- one Ni adatom at the triangular-microfaceted B step of the Al(111) surface: r2SCAN+rVV10 (remark: this method missed its lab check on metal adatoms; the adatom is metastable, as it's lower once it enters or rearranges the surface) ΔE_ads at the bottom of the step, from the free atom (negative for exothermic adsorption) -5.002 eV
- single Au adatom at an A step (with a square microfacet) of Pd(111): PBEsol (remark: the same calculation in r2SCAN+rVV10 missed its lab check on metal adatoms) ΔE_ads at the bottom of the step, from the free atom (negative for exothermic adsorption) -3.900 eV
- a single Bi adatom at an A step (with a square microfacet) of Ru(0001): PBEsol (remark: the same calculation in r2SCAN+rVV10 missed its lab check on metal adatoms) ΔE_ads at the bottom of the step, from the free atom (negative for exothermic adsorption) -5.517 eV